## α-cristobalite SiO2(101) slab with 4.9 single Si–OH groups per square nanometer of surface, reaction O-H* + Sn(OMe)4 → O-Sn(OMe)3* + MeOH (first ligand exchange), simulation box cross-sectional area: 1.63 nm2
r²SCAN+rVV10 results
remark: this method missed its lab check on barriers
activation energy from the adsorbed state: 0.40 eV
saddle-point energy relative to the reactant asymptote: -1.35 eV
backward activation energy from the adsorbed product complex: 0.49 eV
overall activation energy (maximum energy increase from any state to any later state, including desorption): 0.85 eV

## otherwise clean Ge(001)-2×1, reaction GeH2* → GeH* + H* (decomposition of an adsorbed fragment; the group's H moves to a surface Ge atom that is bonded to its site) bridging neighbouring atoms of two dimers in one row (Ge and Ge), 2.56 nm² cell
HSE06-D3(BJ)//r²SCAN+rVV10 results
remark: r2SCAN+rVV10 missed its lab check on barriers; other bonds change too; the surface rearranged as it relaxed
reaction barrier: 0.39 eV
activation energy for the back reaction: 0.91 eV